Simulation summary

crystal	symmetry	case	functional	calculated smallest direct gap [eV]
C5H5Cl3Ti	#11	P = 1.5 GPa	HSE06+D3(BJ)	3.759